Relaxed structures from a DFT study of these cases:
- C on O's site with added F near the interface of amorphous HfO2 on amorphous InGaZnO4
- C on O's site near the interface of amorphous HfO2 on amorphous InGaZnO4

They can include metastable forms and reference structures, such as a clean host or a free molecule. Learned potentials proposed many of the starting structures, and made any amorphous part.

A periodic cell (CGa20Hf40In20O159Zn20, charge +2), relaxed in r2SCAN:
260
Lattice="11 0 0 0 11 0 0 0 26.3517" pbc="T T T"
O 7.817 1.077 0.09
O 5.999 8.449 0.105
In 1.663 9.363 0.236
O 4.363 5.721 0.443
O 5.151 0.115 0.474
Ga 0.828 4.38 0.696
O 3.385 8.318 0.65
Zn 5.154 2.039 0.949
In 9.491 2.194 0.867
O 10.338 5.646 0.897
O 0.156 8.001 1.132
O 7.165 5.524 1.611
Zn 6.951 7.586 1.581
O 7.6 9.801 1.557
In 4.792 9.606 1.822
In 1.834 1.088 1.894
In 9.659 9.546 1.886
O 0.687 10.338 1.875
O 0.689 2.876 1.97
O 1.801 5.412 1.962
Zn 7.188 0.62 2.077
In 3.571 6.673 2.139
O 3.609 2.205 2.196
Ga 8.953 5.564 2.247
O 6.49 2.474 2.361
O 8.731 7.491 2.372
Zn 6.019 4.301 2.544
Ga 0.604 6.802 2.485
O 9.172 3.724 2.61
O 9.129 0.986 2.737
Zn 2.888 3.851 2.816
O 5.306 7.779 2.757
O 3.168 10.519 2.816
O 1.948 7.862 3.135
O 4.484 4.956 3.428
O 5.826 10.889 3.478
Ga 1.612 9.662 3.576
Zn 4.208 1.011 3.706
Zn 8.054 2.521 3.713
O 10.43 5.958 3.666
In 0.029 3.846 3.786
O 10.268 9.313 3.965
O 1.168 0.652 4.115
O 1.945 3.99 4.523
O 7.63 5.883 4.489
In 10.135 0.406 4.616
In 5.748 7.02 4.645
In 9.062 7.601 4.551
Ga 6.776 10.288 4.91
O 3.655 6.837 4.987
O 7.165 8.537 5.044
O 10.163 2.646 5.231
O 6.906 2.991 5.199
O 8.188 0.408 5.418
O 3.744 1.768 5.445
O 2.149 9.506 5.405
In 3.572 4.792 5.488
Ga 7.218 4.667 5.806
In 1.991 0.651 6.079
Zn 5.483 2.038 6.065
Ga 3.006 8.055 6.138
O 5.58 5.434 6.27
O 5.94 0.007 6.461
O 9.78 7.574 6.538
O 10.944 10.723 6.545
Zn 0.305 8.81 6.751
O 4.739 8.356 6.922
Ga 10.549 3.119 6.964
Ga 7.736 0.875 7.166
O 8.248 4.763 7.315
O 1.738 7.583 7.374
O 2.958 4.671 7.458
O 10.798 4.852 7.505
Ga 4.793 10.053 7.546
O 0.938 1.967 7.618
Ga 9.379 6.222 7.698
Zn 5.696 6.791 7.691
O 3.075 10.73 7.705
O 9.17 2.098 7.804
O 6.515 2.152 7.906
Zn 1.416 5.777 7.881
O 8.376 10.638 8.405
In 10.418 0.403 8.469
O 7.535 6.994 8.5
In 7.925 3.469 8.939
Zn 5.117 1.496 9.041
O 0.551 9.562 8.958
Ga 3.804 4.613 9.092
Zn 1.893 2.204 9.218
In 7.856 8.872 9.222
Ga 2.356 9.934 9.236
O 5.398 10.603 9.204
O 4.764 6.172 9.275
O 3.811 2.787 9.371
O 10.282 6.759 9.373
O 3.615 8.72 9.835
O 2.36 5.452 10.089
Ga 10.954 8.342 10.212
O 2.292 0.402 10.32
O 6.537 4.226 10.264
O 9.382 3.829 10.419
O 10.196 0.954 10.461
In 6.455 6.312 10.616
Ga 3.145 7.094 10.624
O 6.479 8.484 10.721
Ga 9.79 5.595 10.752
O 9.312 9.062 10.775
Ga 5.022 9.62 10.806
O 1.455 2.691 11.019
O 1.456 7.902 11.186
O 6.321 0.384 11.364
In 8.622 0.287 11.519
C 5.721 1.47 11.541
Zn 0.803 0.55 11.627
In 3.508 1.798 11.594
O 8.351 6.349 11.605
Ga 1.801 4.373 11.668
Zn 6.662 3.156 11.94
O 0.127 5.189 11.932
O 4.57 6.756 11.889
O 3.619 3.952 12.02
In 9.986 3.133 12.386
O 4.468 9.63 12.548
O 0.296 9.897 12.593
O 8.18 2.017 12.769
In 8.761 8.308 12.765
Ga 4.471 5.242 12.932
Ga 1.137 8.307 13.069
O 10.979 1.525 13.22
O 6.204 4.546 13.189
O 2.787 0.909 13.335
Zn 5.531 8.244 13.331
O 8.219 10.322 13.252
O 2.101 6.672 13.535
O 10.518 7.415 13.466
O 1.397 3.895 13.567
Zn 7.841 5.669 13.65
O 7.175 7.479 13.708
O 9.491 4.524 13.943
Zn 10.557 10.736 14.113
Hf 0.333 5.606 14.167
Zn 3.448 10.23 14.168
Hf 1.629 2.108 14.465
Hf 7.695 0.903 14.721
O 4.275 5.488 14.751
O 1.941 8.885 14.761
O 5.88 2.25 15.049
O 4.701 8.252 15.12
Hf 5.711 4.217 15.399
Hf 3.043 7.092 15.351
O 9.279 10.946 15.521
O 0.92 0.328 15.608
O 7.382 5.197 15.619
O 8.672 2.37 15.754
O 3.106 2.652 15.794
O 6.398 10.839 15.786
O 0.344 2.86 15.867
O 1.7 5.546 15.898
O 10.247 5.998 15.88
O 3.818 10.63 16.051
Hf 9.172 4.312 16.204
Hf 4.687 1.319 16.499
Hf 10.289 1.288 16.732
Hf 5.71 9.118 16.702
Hf 1.193 9.65 16.786
O 7.403 8.117 16.934
O 2.306 7.825 17.14
O 10.712 8.219 17.145
O 5.428 4.284 17.331
Hf 1.847 3.416 17.397
Hf 0.56 6.377 17.468
O 10.853 4.292 17.654
O 4.943 7.394 17.756
O 10.507 10.583 17.886
O 8.271 4.677 17.953
O 5.879 1.482 18.067
Hf 6.677 6.156 18.13
Hf 8.955 8.78 18.139
O 1.037 1.866 18.341
O 3.478 2.341 18.265
O 2.302 10.25 18.264
O 9.33 1.991 18.358
O 2.082 5.168 18.569
O 5.125 9.875 18.561
O 7.953 10.442 18.628
Hf 3.511 8.494 18.998
Hf 5.208 3.248 19.167
O 8.054 7.211 19.185
Hf 9.772 3.827 19.329
O 10.546 6.108 19.316
Hf 2.538 0.851 19.614
Hf 9.588 0.433 19.685
O 5.772 5.358 19.678
O 1.615 7.79 19.68
Hf 6.269 0.237 19.777
O 9.922 8.888 19.993
O 6.823 2.552 20.177
O 4.53 1.284 20.353
Hf 1.345 5.774 20.387
O 0.476 0.195 20.569
O 8.584 4.829 20.552
O 4.226 7.614 20.639
O 2.946 9.952 20.578
O 0.419 4.009 20.675
O 9.647 2.234 20.799
O 4.138 3.853 20.786
Hf 9.219 6.751 20.9
O 8.044 0.216 20.983
Hf 0.75 9.14 21.026
O 2.235 2.007 21.303
O 5.937 9.928 21.459
Hf 4.632 5.742 21.585
Hf 7.504 3.565 21.752
O 0.125 7.029 21.751
Hf 0.358 2.232 21.863
O 7.852 7.857 21.859
O 2.513 5.954 21.991
Hf 4.127 9.247 22.236
Hf 4.08 2.35 22.3
O 6.469 5.229 22.275
Hf 7.845 9.803 22.424
O 2.029 8.711 22.586
O 10.02 9.585 22.568
O 3.979 0.246 22.821
O 6.109 2.44 22.873
O 8.919 5.67 22.87
O 5.036 7.416 23.078
O 4.104 4.306 23.204
O 8.655 2.911 23.283
O 0.577 0.825 23.45
O 0.37 3.413 23.498
Hf 7.21 6.748 23.537
Hf 1.494 6.986 23.453
O 8.466 0.127 24.049
O 7.207 8.772 24.132
O 3.2 2.131 24.269
Hf 9.666 4.426 24.326
Hf 10.357 10.439 24.374
O 3.908 9.291 24.488
O 6.072 0.316 24.564
Hf 7.237 2.022 24.591
O 0.06 6.038 24.6
O 2.916 6.368 24.713
Hf 4.075 0.262 24.846
O 5.837 5.865 24.856
O 0.569 8.651 24.884
Hf 1.167 2.09 24.994
Hf 3.977 4.375 25.169
O 8.436 6.371 25.272
Hf 4.543 7.459 25.286
O 8.222 3.61 25.635
O 5.524 3.06 25.69
Hf 7.237 10.05 25.793
O 10.748 0.839 25.925
O 10.716 3.381 25.907
Hf 10.117 7.292 25.86
O 9.26 9.266 25.919
O 2.236 3.707 26.017
O 2.339 0.414 26.116
Zn 6.935 4.957 26.144

A periodic cell (CGa20Hf40In20O159Zn20, charge +3, net moment 1 μB), relaxed in r2SCAN:
260
Lattice="11 0 0 0 11 0 0 0 26.3517" pbc="T T T"
O 7.812 1.063 0.064
O 6.001 8.43 0.088
In 1.673 9.359 0.257
O 5.18 0.106 0.425
O 4.361 5.729 0.423
Ga 0.817 4.4 0.706
O 3.398 8.316 0.656
In 9.473 2.195 0.872
O 10.297 5.608 0.863
Zn 5.179 2.026 0.953
O 0.173 7.987 1.148
O 7.604 9.789 1.54
O 7.173 5.497 1.626
Zn 6.979 7.563 1.551
In 4.863 9.602 1.796
In 1.867 1.107 1.877
O 1.806 5.469 1.948
In 9.683 9.569 1.9
O 0.731 10.34 1.893
O 0.752 2.912 1.986
Zn 7.229 0.61 2.056
In 3.607 6.678 2.149
O 3.647 2.23 2.18
O 6.554 2.451 2.328
Ga 8.964 5.541 2.259
O 8.758 7.478 2.324
Ga 0.649 6.859 2.537
Zn 6.071 4.255 2.605
O 9.203 0.945 2.677
O 9.196 3.701 2.657
O 5.352 7.776 2.729
O 3.256 10.574 2.718
Zn 2.881 3.862 2.778
O 1.99 7.913 3.185
O 4.505 4.955 3.385
O 5.863 10.891 3.438
Ga 1.808 9.73 3.589
Zn 4.272 1.048 3.698
Zn 8.084 2.449 3.742
O 10.46 5.968 3.653
In 0.06 3.864 3.797
O 10.231 9.312 3.983
O 1.282 0.631 4.111
O 1.982 4.014 4.507
O 7.688 5.873 4.465
In 9.077 7.59 4.522
In 10.245 0.398 4.583
In 5.814 7.031 4.615
Ga 6.857 10.303 4.835
O 3.733 6.885 4.936
O 7.206 8.55 5.027
O 6.878 3.029 5.139
O 10.323 2.592 5.247
O 8.246 0.496 5.281
O 3.84 1.788 5.447
In 3.635 4.829 5.416
O 2.55 9.651 5.36
Ga 7.26 4.664 5.795
In 2.131 0.669 6.114
Ga 3.084 8.072 6.119
Zn 5.54 2.058 6.184
O 5.642 5.48 6.23
O 6.048 10.995 6.407
O 9.811 7.506 6.491
O 0.123 10.682 6.488
Zn 0.263 8.782 6.673
Ga 10.761 3.056 6.969
O 4.772 8.344 7.014
Ga 7.867 0.8 7.09
O 1.711 7.643 7.24
O 8.236 4.746 7.346
O 2.994 4.925 7.343
Ga 4.854 10.099 7.43
O 10.809 4.805 7.515
O 1.104 1.915 7.703
O 9.339 2 7.737
Ga 9.383 6.206 7.688
Zn 5.777 6.789 7.684
Zn 1.371 5.85 7.81
O 3.243 10.816 7.846
O 6.672 2.094 7.858
O 8.616 10.407 8.069
In 10.558 0.337 8.418
O 7.654 6.989 8.517
In 8.168 3.318 8.87
Ga 3.769 4.711 8.979
O 3.84 2.921 9.149
O 0.78 9.647 9.056
O 5.81 10.231 9.1
O 5.047 5.975 9.289
O 10.41 6.787 9.315
In 7.807 8.944 9.252
Zn 2.09 2.172 9.382
Ga 2.572 10.018 9.375
Zn 5.461 2.134 9.531
C 6.17 0.281 9.798
O 2.291 5.488 9.92
O 3.649 8.631 9.945
Ga 10.998 8.403 10.149
O 6.628 3.727 10.261
O 7.245 0.129 10.415
O 10.39 0.908 10.406
O 9.499 3.877 10.365
In 6.765 6.008 10.429
O 2.65 0.428 10.559
Ga 10.033 5.61 10.7
Ga 2.86 7.056 10.659
O 9.37 9.059 10.74
O 6.642 8.134 10.802
O 1.222 2.722 11.013
O 1.344 7.898 11.277
Ga 4.993 8.671 11.293
In 9.017 0.193 11.639
O 8.502 6.195 11.576
Zn 1.003 0.678 11.651
Ga 1.924 4.25 11.683
O 0.294 5.221 11.948
O 4.277 7.03 11.895
In 4.221 0.958 11.984
O 3.711 4.231 11.958
Zn 6.734 3.097 12.093
In 10.117 3.165 12.284
O 4.949 10.009 12.51
In 8.763 8.19 12.631
O 0.388 9.962 12.618
O 8.11 1.93 12.727
Ga 4.449 5.526 12.956
O 6.202 4.658 13.097
O 10.927 1.501 13.211
Ga 1.112 8.331 13.182
O 8.165 10.222 13.177
O 2.847 0.777 13.528
O 10.508 7.411 13.484
O 1.442 3.858 13.587
Zn 7.891 5.701 13.679
O 2.121 6.77 13.694
O 7.165 7.489 13.658
O 9.509 4.487 13.893
Zn 6.177 9.092 13.926
Hf 0.438 5.61 14.168
Zn 10.657 10.695 14.175
Hf 1.573 2.079 14.48
Hf 7.689 0.858 14.636
Zn 3.367 10.183 14.567
O 4.368 5.621 14.806
O 5.863 2.166 14.962
O 4.538 8.552 14.972
O 1.818 8.934 14.961
Hf 5.752 4.199 15.258
O 6.55 10.422 15.385
O 9.307 10.964 15.463
Hf 3.119 7.166 15.604
O 0.906 0.357 15.696
O 7.386 5.196 15.662
O 8.579 2.336 15.766
O 2.954 2.725 15.808
O 0.212 2.892 15.807
O 10.254 5.967 15.822
O 1.718 5.525 15.969
Hf 9.249 4.235 16.117
O 4.062 10.81 16.293
Hf 4.597 1.644 16.604
Hf 10.228 1.304 16.752
Hf 5.54 9.234 16.812
Hf 0.956 9.615 16.877
O 5.289 3.889 17.11
O 7.184 8.041 17.075
O 10.466 8.173 17.175
O 1.999 7.809 17.251
Hf 1.788 3.489 17.401
O 4.45 7.561 17.355
Hf 0.438 6.371 17.477
O 10.813 4.28 17.646
O 8.33 4.645 17.901
O 10.375 10.586 17.901
Hf 6.924 6.077 17.992
O 5.826 1.402 18.093
Hf 8.817 8.793 18.211
O 2.201 10.249 18.243
O 0.967 1.89 18.302
O 3.404 2.403 18.308
O 9.264 1.984 18.381
O 2.015 5.201 18.609
O 7.817 10.47 18.632
O 5.065 9.771 18.723
Hf 3.326 8.51 19.022
Hf 5.199 3.271 19.181
O 8.07 7.147 19.21
O 5.745 5.309 19.335
O 10.49 6.088 19.346
Hf 9.767 3.786 19.352
Hf 2.46 0.867 19.617
Hf 9.502 0.425 19.723
Hf 6.185 0.213 19.849
O 1.486 7.833 19.775
O 9.813 9.009 20.008
O 6.782 2.563 20.203
O 4.466 1.3 20.363
Hf 1.284 5.799 20.418
O 8.516 4.783 20.5
O 0.421 0.232 20.567
O 4.127 7.566 20.594
O 2.869 9.983 20.587
O 0.369 4.014 20.701
O 9.6 2.226 20.831
O 4.144 3.907 20.784
O 7.97 0.217 21.02
Hf 9.175 6.661 20.958
Hf 0.636 9.185 21.108
O 2.191 2.042 21.293
O 5.891 9.895 21.511
Hf 4.524 5.777 21.642
Hf 7.471 3.574 21.787
O 0.037 7.022 21.799
Hf 0.317 2.227 21.892
O 7.85 7.838 21.87
O 2.433 5.957 22.036
O 6.409 5.273 22.168
Hf 4.038 2.372 22.3
Hf 4.055 9.267 22.252
Hf 7.815 9.783 22.451
O 1.973 8.723 22.606
O 10.02 9.58 22.579
O 3.933 0.257 22.816
O 8.834 5.57 22.848
O 6.057 2.474 22.882
O 4.968 7.412 23.072
O 4.05 4.332 23.209
O 8.611 2.89 23.323
O 0.563 0.816 23.456
O 0.331 3.405 23.519
Hf 7.163 6.729 23.532
Hf 1.435 7.003 23.502
O 8.46 0.076 24.058
O 7.167 8.741 24.128
O 3.185 2.147 24.265
Hf 9.629 4.408 24.376
Hf 10.347 10.427 24.412
O 6.069 0.303 24.512
O 3.883 9.301 24.487
Hf 7.19 2.03 24.614
O 0 6.033 24.604
O 2.874 6.381 24.732
Hf 4.07 0.273 24.844
O 5.804 5.839 24.827
O 0.553 8.632 24.915
Hf 1.154 2.082 25.005
Hf 3.953 4.374 25.181
O 8.405 6.36 25.243
Hf 4.516 7.458 25.294
O 5.503 3.044 25.677
O 8.196 3.606 25.68
Hf 7.226 10.046 25.78
O 10.743 0.818 25.934
O 10.706 3.355 25.927
Hf 10.083 7.278 25.901
O 9.245 9.248 25.924
O 2.212 3.718 26.016
O 2.338 0.426 26.104
Zn 6.902 4.971 26.159

A periodic cell (CGa20Hf40In20O159Zn20, charge +3, net moment 1 μB), relaxed in r2SCAN:
260
Lattice="11 0 0 0 11 0 0 0 26.3517" pbc="T T T"
O 7.82 1.069 0.062
O 6.013 8.439 0.093
In 1.692 9.365 0.241
O 5.196 0.109 0.426
O 4.372 5.726 0.432
Ga 0.841 4.417 0.694
O 3.406 8.313 0.665
In 9.48 2.205 0.842
Zn 5.195 2.029 0.941
O 10.328 5.627 0.859
O 0.19 7.997 1.15
Zn 6.984 7.556 1.543
O 7.615 9.792 1.548
O 7.184 5.493 1.627
In 1.881 1.116 1.845
In 4.874 9.599 1.79
In 9.694 9.569 1.884
O 0.743 10.346 1.884
O 0.794 2.933 1.984
O 1.817 5.478 1.957
Zn 7.24 0.611 2.058
O 3.659 2.242 2.17
Ga 8.985 5.548 2.227
In 3.616 6.673 2.151
O 6.562 2.445 2.328
O 8.759 7.474 2.324
Ga 0.66 6.868 2.54
O 9.218 3.71 2.615
Zn 6.076 4.247 2.585
O 9.213 0.959 2.669
O 5.358 7.769 2.733
O 3.265 10.589 2.692
Zn 2.871 3.861 2.784
O 1.999 7.916 3.207
O 4.518 4.929 3.389
O 5.864 10.887 3.436
Ga 1.816 9.743 3.556
Zn 4.283 1.058 3.674
Zn 8.121 2.468 3.714
O 10.465 5.972 3.652
In 0.064 3.869 3.775
O 10.232 9.303 3.97
O 1.281 0.637 4.099
O 1.97 4.034 4.527
O 7.693 5.861 4.503
In 9.074 7.585 4.515
In 10.242 0.386 4.559
In 5.822 6.991 4.605
Ga 6.855 10.28 4.825
O 3.746 6.827 4.936
O 7.195 8.528 5.027
O 6.926 3.015 5.125
O 10.28 2.584 5.194
O 8.254 0.447 5.288
O 2.604 9.675 5.312
O 3.844 1.832 5.425
In 3.672 4.758 5.425
Ga 7.264 4.641 5.819
Ga 3.096 8.08 6.042
In 2.142 0.662 6.078
Zn 5.572 2.038 6.12
O 5.628 5.424 6.245
O 6.034 10.991 6.388
O 9.794 7.501 6.496
O 0.123 10.671 6.471
Zn 0.245 8.778 6.677
Ga 10.723 3.031 6.913
O 4.748 8.332 7
Ga 7.862 0.782 7.081
O 1.705 7.603 7.125
O 2.95 4.804 7.361
O 8.197 4.757 7.397
O 10.761 4.783 7.441
Ga 4.842 10.089 7.411
Zn 1.327 5.799 7.471
O 1.092 1.916 7.627
O 9.339 1.984 7.723
Ga 9.324 6.226 7.698
Zn 5.722 6.77 7.675
O 6.688 2.112 7.811
O 3.217 10.779 7.816
O 8.584 10.414 8.11
In 10.546 0.298 8.403
O 7.581 7.015 8.519
In 8.184 3.297 8.887
Ga 3.691 4.688 9.019
O 0.757 9.562 8.987
O 5.796 10.22 9.072
Zn 2.048 2.096 9.264
O 3.833 2.9 9.312
O 4.972 5.959 9.274
O 10.337 6.741 9.31
In 7.725 8.956 9.288
Zn 5.515 2.109 9.446
Ga 2.554 9.974 9.361
C 6.139 0.261 9.798
O 3.628 8.623 10.028
O 2.286 5.425 10.074
Ga 10.943 8.362 10.11
O 6.622 3.744 10.238
O 10.41 0.919 10.376
O 9.521 3.791 10.404
In 6.693 6.032 10.416
O 7.155 0.054 10.502
O 2.567 0.419 10.452
Ga 9.949 5.567 10.689
Ga 2.825 7.053 10.692
O 9.335 9.049 10.723
O 6.56 8.148 10.85
O 1.609 2.63 11.082
O 1.279 7.886 11.263
Ga 4.929 8.667 11.455
In 9.021 0.202 11.61
O 8.434 6.173 11.558
Zn 0.992 0.655 11.664
In 3.719 1.891 11.726
Ga 1.812 4.322 11.718
O 4.261 6.923 11.904
O 0.169 5.193 11.972
Zn 6.588 3.023 12.053
O 3.637 4.095 12.087
In 9.866 3.193 12.443
In 8.703 8.2 12.616
O 0.311 9.993 12.599
O 8.035 1.938 12.722
O 4.793 9.823 12.812
Ga 4.495 5.432 12.946
O 6.182 4.588 13.118
Ga 1.047 8.367 13.149
O 10.856 1.55 13.189
O 8.211 10.252 13.185
O 2.778 0.955 13.366
O 10.451 7.448 13.504
O 1.359 3.907 13.612
O 2.026 6.755 13.627
O 7.127 7.475 13.643
Zn 7.798 5.7 13.721
O 9.427 4.552 13.968
Zn 6.129 9.017 14.05
Hf 0.319 5.634 14.208
Zn 10.574 10.722 14.161
Zn 3.483 10.277 14.277
Hf 1.529 2.117 14.477
Hf 7.65 0.866 14.661
O 4.285 5.553 14.771
O 1.93 8.984 14.812
O 5.822 2.179 15.066
O 4.661 8.318 15.276
Hf 5.678 4.198 15.365
Hf 3.036 7.142 15.406
O 6.546 10.42 15.423
O 9.262 10.979 15.49
O 0.884 0.367 15.643
O 8.568 2.369 15.748
O 7.318 5.2 15.653
O 2.943 2.728 15.812
O 0.206 2.902 15.851
O 1.662 5.562 15.935
O 10.197 5.997 15.897
O 4.007 10.754 16.127
Hf 9.137 4.295 16.221
Hf 4.522 1.546 16.603
Hf 10.208 1.314 16.744
Hf 1.092 9.659 16.829
Hf 5.639 9.184 16.879
O 7.323 8.085 17.015
O 5.271 4.075 17.246
O 2.218 7.843 17.17
O 10.626 8.224 17.166
Hf 1.749 3.463 17.421
Hf 0.501 6.399 17.495
O 10.79 4.311 17.677
O 4.875 7.43 17.808
O 10.428 10.597 17.888
O 8.214 4.698 17.956
O 5.811 1.429 18.067
Hf 6.696 6.207 18.13
Hf 8.895 8.792 18.182
O 2.26 10.278 18.245
O 0.952 1.883 18.33
O 3.389 2.375 18.302
O 9.249 2.009 18.365
O 2.018 5.196 18.595
O 7.858 10.45 18.62
O 5.045 9.873 18.715
Hf 3.426 8.496 19.054
Hf 5.163 3.26 19.203
O 8.006 7.219 19.24
O 10.486 6.126 19.338
Hf 9.72 3.83 19.354
Hf 2.465 0.855 19.645
O 5.71 5.332 19.604
Hf 9.535 0.445 19.697
O 1.541 7.809 19.712
Hf 6.213 0.253 19.842
O 9.865 8.95 20.006
O 6.779 2.546 20.187
O 4.473 1.31 20.367
Hf 1.291 5.793 20.42
O 0.429 0.224 20.568
O 8.522 4.83 20.552
O 2.868 9.973 20.6
O 0.359 4.025 20.688
O 4.169 7.624 20.679
O 9.595 2.244 20.81
O 4.089 3.874 20.799
Hf 9.183 6.728 20.947
O 8.011 0.218 20.997
Hf 0.683 9.168 21.082
O 2.185 2.034 21.315
O 5.908 9.942 21.51
Hf 4.59 5.751 21.603
Hf 7.467 3.564 21.77
O 0.082 7.038 21.778
Hf 0.309 2.248 21.883
O 7.835 7.866 21.876
O 2.473 5.959 22.009
O 6.441 5.248 22.248
Hf 4.039 2.368 22.313
Hf 4.085 9.253 22.267
Hf 7.823 9.807 22.448
O 2 8.719 22.607
O 10.035 9.586 22.574
O 3.937 0.257 22.824
O 6.072 2.451 22.872
O 8.89 5.659 22.874
O 5.016 7.424 23.097
O 4.084 4.329 23.206
O 8.625 2.925 23.301
O 0.565 0.839 23.451
O 0.345 3.428 23.508
Hf 1.472 6.994 23.483
Hf 7.191 6.749 23.551
O 8.482 0.115 24.049
O 7.213 8.764 24.143
O 3.202 2.155 24.278
Hf 9.649 4.437 24.36
Hf 10.364 10.44 24.394
O 6.086 0.303 24.511
O 3.896 9.301 24.501
Hf 7.216 2.027 24.596
O 0.036 6.045 24.608
O 2.901 6.374 24.724
Hf 4.086 0.275 24.843
O 5.83 5.85 24.851
O 0.572 8.646 24.906
Hf 1.166 2.101 24.995
Hf 3.978 4.376 25.174
O 8.427 6.369 25.276
Hf 4.534 7.454 25.297
O 5.532 3.048 25.672
O 8.224 3.603 25.668
Hf 7.241 10.055 25.786
O 10.761 0.839 25.931
O 10.727 3.378 25.92
Hf 10.111 7.295 25.891
O 9.271 9.271 25.931
O 2.232 3.73 26.009
O 2.349 0.429 26.096
Zn 6.924 4.956 26.158
